| crystal | symmetry | case | theory | remark | result |
|---|---|---|---|---|---|
| amorphous In-Ga-Zn oxide (In:Ga:Zn = 4:1:1) | - | O atom (bonded to 1 In, 1 Ga and 2 Zn at 1.90 to 2.16 Å), defect-free, quenched sample 6 | r²SCAN with semicore states | such values missed their lab check; a learned potential made the glass | ¹⁷O quadrupolar coupling constant C_Q -3.15 MHz |
| Cd substituting for Ti at the (11-21)[1-100] symmetric tilt grain boundary in hcp Ti | - | 0 K tensile test normal to the grain boundary with no lateral cell relaxation, one Cd atom for every 0.25 nm² of boundary, 36-site bicrystal model measuring 5.1 Å in its narrowest direction with a boundary every 13 Å, original gauge length for strain taken as the clean bicrystal's length | DFT (r2SCAN) | a lower structure of the boundary may exist; the cell's two boundaries interact; the boundary hardly binds this guest, so it's unlikely to reach this coverage | maximally elongated Ti–Ti bond length, 0% strain 3.00 Å; largest void radius r_void to the nearest atomic center at ε = 0% 2.0 Å |
| gaseous W(O)Et4⁻ | - | doublet, anion of: tetraethyloxotungsten | ωB97X-D3(BJ) | - | lowest Hirshfeld spin population on one ethyl ligand 0.03; highest Hirshfeld spin population on one ethyl ligand 0.04 |
| amorphous oxide of In and Zn in the atomic ratio 5:1 | - | In atom (neighbours O at 2.09, 2.15, 2.15, 2.19, 2.20 and 2.22 Å; nearest metal In at 3.07 Å; 2.77 Å from the defect) at interstitial H (charge +1; as a hydroxyl; nearest metals In at 2.6 Å, In at 2.6 Å, In at 2.6 Å, In at 2.8 Å and Zn at 2.8 Å) | HSE06 on r²SCAN geometries | such values missed their lab check, which had only other elements; a learned potential made the glass; includes a lasting rearrangement of the glass | indium-115 quadrupolar coupling C_Q -133 MHz; asymmetry parameter η of the electric field gradient tensor 0.62 |
| amorphous oxide of In and Zn in the atomic ratio 2:1 | - | O atom (bonded to 4 In at 2.17 to 2.23 Å), quenched, defect-free, sample ID 3 | r²SCAN with semicore states | such values missed their lab check; a learned potential made the glass; the sign means little, as η is near 1 | ¹⁷O quadrupolar coupling constant C_Q 2.25 MHz |
| a free-standing (111) film of 3 cation layers cut from polar orthorhombic (Pca21) HfO2 | - | polar axis c, with 4 × (O replaced by 2 F) on each face per 45 Å² cell | r²SCAN+rVV10 | the same calculation in HSE06 missed its lab check; it may have no barrier to the lower form; only metastable; the k-mesh can miss a band edge | IP (bulk VBM, P⁺ surface) 9.37 eV; ionisation potential from the bulk valence band maximum at the negatively polarised face 10.01 eV |
| clean W(110) surface | - | band of the Ru-C stretch of C bonded to O, Ru and two W (the lower in wavenumber of 2 such; one mode per cell) at the reacting site after the step Ru(dmbd)(CO)3 → Ru(dmbd)(CO)2* + CO* (dmbd = 2,3-dimethylbutadiene), supercell cross-section 1.1 nm² | rev-vdW-DF2 | not checked against measurements; the product may have lower forms | per-cell infrared absorption intensity for light polarized normal to the surface 0.7 km/mol |
| elementary step Si2Cl6* → SiCl2SiCl3* + Cl* on NiSi2(111) (Si termination) with CH2CHCH2 pre-adsorbed at 5.2 per nm² | - | cell cross-section 1.15 nm^2 | rev-vdW-DF2 | the layer has a lower arrangement that the search missed; the surface itself rearranges; the search may have missed a lower arrangement of the layer; the barrier may be too low, as DFT didn't follow the whole path | Si-Cl separation at the saddle point for the dissociating bond 2.62 Å; imaginary frequency of the transition state (magnitude, rigid slab) 120 cm-1; net QTAIM charge on the adsorbate in the transition state -0.69 e; E_ZPE(TS) − E_ZPE(IS) -0.04 eV |
| amorphous In-Zn oxide (In:Zn = 1:1) | - | O atom (bonded to 1 In and 2 Zn; 2.96 Å from the defect) at interstitial H (charge +1; as a hydroxyl; nearest metals Zn at 2.5 Å, Zn at 2.6 Å, Zn at 2.6 Å, In at 2.6 Å and In at 2.8 Å) | DFT (r2SCAN) | such values missed their lab check; a learned potential made the glass | ¹⁷O quadrupolar coupling constant C_Q 4.25 MHz; asymmetry parameter η of the electric field gradient tensor 0.49 |
| I41/amd TiO2 (anatase) as a freestanding (101) slab 6 cation layers thick | - | 2×1 lateral cell (39 Å²), no adsorbates, 1 substitutional Si at Ti sites, dopants in cation layer 1 from the surface | r²SCAN+rVV10 | not checked against measurements | solution energy (taking up α-cristobalite and giving off rutile TiO2) 0.940 eV per Si; vacuum-level offset of the doped film minus that of the undoped film (dopant-side face relative to the opposite face) 0.19 eV |
| otherwise H-covered Si(110) | - | reaction H2O(g) → OH* + H* (dissociative adsorption) at two top atoms that face each other across a trough (bare Si and bare Si), 1.25 nm² cell | HSE06-D3(BJ)//r²SCAN+rVV10 | not checked against measurements | adsorption energy before reaction, E(adsorbed) − E(separated) -0.18 eV; reaction energy ΔE, separated reactants → product -2.76 eV |
| C interstitial near the SiO2/Si3N4 interface | - | 1.3 Å into the amorphous SiO2 from interface 2, bonded to 1 N + 1 O + 1 Si at charge +2, bonded to 1 O + 2 Si at charge -2 | DFT (r2SCAN) | one site in one model; the defect moves or rebonds away from this site; the same calculation in HSE06 missed its lab check | effective correlation energy U (negative for negative-U behavior), charge state -1 1.28 eV |
| cubic BN | F-43m, cubic | C_N-C_N pair, charge +1, spin 1/2, about C2v symmetry, nucleus: N with 4 B at 1.51 to 1.59 Å, 2.74 Å from the atom with the most spin, mean of 4 alike | DD-PBE0 on HSE06 geometries | - | ¹⁴N isotropic hyperfine coupling constant 1.28 MHz; ¹⁴N dipolar HFCC A_dip (A∥ = A_iso + 2A_dip) 1.38 MHz; ¹⁴N NQCC 0.41 MHz; Voronoi atomic spin population ρ 0.020 electrons |
| short-circuited TiN(111)/Hf0.5Zr0.5O2(001)/TiN(111) capacitor with a polar Pca2_1 film and Ti-terminated electrodes | - | 8 cation planes thick, ordered alloy, rock-salt TiN strained to fit the film, abrupt single-domain model, polarization counted from cubic fluorite, with W in place of all the outermost cations and 1 O added for each outermost cation at its top interface, polarized toward the top interface, planes counted from the interface that the polarization points away from | r²SCAN+rVV10 | not checked against measurements | average cation Bader charge in cation layer 7 2.63 e; average cation Bader charge in cation layer 8 1.75 e |
| I-substituted ZnSe (F-43m, Se-site dopant fraction 6.25%, dopant concentration 1.4×10²¹ cm⁻³) | - | non-SOC calculation, ordered array of neutral impurities, host at its undoped r2SCAN lattice constants | DFT (r2SCAN) | the same calculation in HSE06 missed its lab check | computed ΔEg (undoped host, same electron density, jellium background) -0.029 eV |
| hexagonal Al3Ir intermetallic | P63/mmc, hexagonal | freestanding 1.94-nm-thick (10-10)-oriented thin film, 16 atomic layers, Al-terminated on both sides, T = 300 K, transport along [0001] | RPBE on rescaled r²SCAN geometries | not checked against measurements; partly reconstructed from the ideal cut | Sharvin conductance per unit width 4.73 G₀/nm; Sharvin conductance per unit cross section GSh/A 0.187 ×10¹⁵ S/m²; ratio of ballistic conductance per cross-sectional area to that of the bulk 0.495; conductivity normalised by its bulk value at the same constant τ 0.352 |
| HfO2 (monoclinic, (001) orientation) on SiO2 (amorphous) | - | O vacancy (charge +2; 5.9 Å into the monoclinic HfO2 from the interface; nearest its centre are O at 2.1 Å, Hf at 2.3 Å and Hf at 2.3 Å) in a stack | PBEsol on HSE06 geometries | atoms' shifts narrowly missed their lab check; one small model of the interface | defect-induced initial-state ΔEB(O 1s) for one atom at a distance of 2.6 Å from the defect center 0.44 eV; defect-induced initial-state ΔEB(O 1s) for one atom at a distance of 2.7 Å from the defect center 0.51 eV; defect-induced initial-state ΔEB(O 1s) for one atom at a distance of 2.8 Å from the defect center 0.48 eV; defect-induced initial-state O 1s binding-energy shift averaged over 2 atoms 2.9 Å from the defect center 0.42 eV; defect-induced initial-state ΔEB(O 1s) for one atom at a distance of 3.0 Å from the defect center 0.41 eV; defect-induced initial-state ΔEB(O 1s) for one atom at a distance of 3.4 Å from the defect center 0.33 eV |
| BH2 adsorbed on Rh(111) precovered with 1.9 acac per nm² | - | 1.57 nm² cell, acac: acetylacetonate | optB88-vdW//rev-vdW-DF2 | the same calculation in rev-vdW-DF2 missed its lab check on clean surfaces; the clean surface's cell may differ in width | ΔΔE_ads vs. clean surface (positive = weaker binding) 0.05 eV |
| cubic hafnium nitride (HfN) | Fm-3m, cubic | diffusion of interstitial Br, lowest-energy state has Br occupying a N site with that N displaced, partial pressures of HBr and H2 both 1 bar, assuming dilute solution and no compound | r²SCAN + harmonic transition-state theory | not checked against measurements; the small cell strains the interstitial, raising its energy; the small cell strains the saddle, raising its energy | log10 permeability in atoms/(m·s) at 100 °C -163.7; log10 permeability in atoms/(m·s) at 400 °C -83.3; log10 permeability in atoms/(m·s) at 800 °C -46.0 |
| dissociation of adsorbed CH3CH(CH2)CH3 into CH3C(CH2)CH3* and H* on Al-terminated NiAl(100) | - | - | rev-vdW-DF2 | the barrier may be too low, as DFT didn't follow the whole path | C-H separation at the saddle point for the dissociating bond 2.00 Å; imaginary frequency of the transition state (magnitude, rigid slab) 253 cm-1; net QTAIM charge on the adsorbate in the transition state -0.90 e; E_ZPE(TS) − E_ZPE(IS) -0.14 eV |
| amorphous oxide of In and Zn in the atomic ratio 1:5 | - | O atom (bonded to 4 Zn; 3.27 Å from the defect) at an O vacancy with one H 2.7 Å away (charge -1; as H on metal; the missing O was bonded to 4 Zn; the metals nearest to the vacant site are Zn at 1.6 Å, Zn at 1.7 Å, Zn at 1.7 Å, Zn at 2.8 Å and Zn at 3.1 Å) | LAK on r²SCAN geometries | such values missed their lab check; a learned potential made the glass; metals trap two of the electrons, and in HSE06 such forms are almost never as stable as charge +1 | ¹⁷O quadrupolar coupling constant C_Q -1.74 MHz |
| clean surface of Al2O3 in the amorphous phase | - | O atom (bonded to H and C, and to Al of the surface) of intact adsorbed MeOH, adsorption density 0.90 nm⁻² | r²SCAN+rVV10 | one small patch, and a learned potential made the glass; at best metastable, as a reacted form is lower | O-H bond distance 0.97 Å; O-C bond distance 1.45 Å; oxygen–aluminum bond distance to the surface 1.93 Å; height h above the top non-H atom of the adsorbate-free slab 0.3 Å |
| H3O⁺-mediated Ga–N bond hydrolysis in GaCl2(H2O)–NHGa(OH)2(H2O) (GaN cluster model) in aqueous solution | - | 3 more waters included explicitly, 1 mol dm⁻³ etchant, proceeds by hydrolysis | ωB97M-V/C-PCM//B3LYP-D4 | this method missed its lab check; includes the metal's uptake of water; the metal may hold too few waters; forms with a further bridge, which can be much lower, were left out | Gibbs energy change ΔG for forming the prereaction complex from the separated reactants at 25 °C -18.9 kJ/mol; Gibbs energy of the activated complex for gallium–nitrogen bond rupture minus that of the isolated reactants at 25 °C 50.6 kJ/mol; Gibbs free energy change from the separated reactants to the product complex at 25 °C -45.1 kJ/mol |
| amorphous In-Ga-Zn oxide (In:Ga:Zn = 3:1:1) | - | Ga atom (bonded to 4 O; 2.57 Å from the defect) at interstitial H (charge +1; as a hydroxyl; nearest metals In at 2.5 Å, Ga at 2.6 Å, In at 2.7 Å, In at 2.7 Å and In at 2.7 Å) | DFT (r2SCAN) | not checked against measurements; a learned potential made the glass; without the cell's charged background, about 0.2 eV higher per unit of positive charge; with the core hole its sign may differ | initial-state chemical shift of the Ga 1s binding energy from its mean in the defect-free film -0.30 eV; initial-state chemical shift of the Ga 1s XPS binding energy from the same atom's defect-free value 0.08 eV |
| elementary step Ta(HN(CH3)2)(NH)* → Ta(NH)* + HN(CH3)2* over ε-TaN(10-11) with N termination | - | - | r²SCAN+rVV10//rev-vdW-DF2 | the same calculation in rev-vdW-DF2 missed its lab check | ETS − EIS, with the adsorbed reactant as initial state 0.87 eV |
| m-phase Hf0.5Zr0.5O2 (P21/c), Sr dopant at 3.12% of cation sites, O vacancies at 1.56% (charge-compensating) and 1.56% (uncompensated) of O sites | - | 0 GPa, Zr16Hf15SrO62 quasirandom supercell, single configuration | DFT (r2SCAN) | not checked against measurements | tr(ε^S)/3 (static, relative) 19.1; mean optical dielectric constant 4.86; lowest principal static dielectric constant at constant strain 15.8; intermediate principal static κ at fixed strain 20.1; highest principal static relative permittivity at constant strain 21.5 |
| silicon vacancy (V_Si) in the vicinity of the Si(001)-Si2N2O interface | - | 2.3 Å into the Si from interface 1, at a site bonded to 4 Si | TASK | one site in one model; one charge is only metastable; a nearby site is lower; a lower state of another sort isn't counted; includes a wider rearrangement of the stack; the same calculation in HSE06 missed its lab check | ε(0/-1) − E_VBM, Si 1.45 eV |
| Ga2O3 with an amorphous structure | - | Ga atom (bonded to 4 O; 3.85 Å from the defect) at interstitial H (charge -1; as a hydroxyl; nearest metals Ga at 2.4 Å, Ga at 2.4 Å, Ga at 2.6 Å, Ga at 2.6 Å and Ga at 2.6 Å) | DFT (r2SCAN) | not checked against measurements; a learned potential made the glass; metals trap two of the electrons; includes a lasting rearrangement of the glass; without the cell's charged background, about 0.2 eV higher per unit of positive charge; with the core hole its sign may differ | initial-state chemical shift of the Ga 1s binding energy from its mean in the defect-free film 0.02 eV; initial-state chemical shift of the Ga 1s XPS binding energy from the same atom's defect-free value -0.10 eV |
| Ge(111), with one H on each top Ge atom, after adsorbing 0.8 HF per nm² | - | 1.25 nm² cell | r²SCAN+rVV10 | a rebuilt layer, which a real surface needn't reach; this method missed its lab check on level shifts | shift of the vacuum level from the unmodified surface, relative to the potential deep in the slab 0.49 eV |
| aqueous SiF3-OSi(OH)3 + HF2⁻ reaction (Si–O cleavage, SiO2 cluster model) | - | 4 additional explicit water molecules, 1 M etchant, associative mechanism | ωB97M-V/C-PCM//B3LYP-D4 | this method missed its lab check; the change with temperature is unreliable | log10 of the per-bond transition state theory rate in s⁻¹ at 80 °C in 1 M etchant 9.0 |
| O vacancy decorated with 2 F atoms near the amorphous HfO2/amorphous InGa3Zn2O8 interface | - | depth in a-HfO2 = 1.0 Å, relative to interface 1 | TASK | one site in one model; one charge is only metastable; the glass itself may hold the carrier; involves a charge at which the stack's own anions bond to each other; the same calculation in HSE06 missed its lab check | (+2/0) charge transition level above the VBM of amorphous InGa3Zn2O8 -0.10 eV |
| Al7BN8 | Cm | Pd on Al's site, an ordered alloy, on the 4b site with 4 N neighbours at a mean 1.90 Å | r²SCAN with HSE06 band edges | - | q_max (stable charge states) 3 e; minimum stable charge q_min -3 e |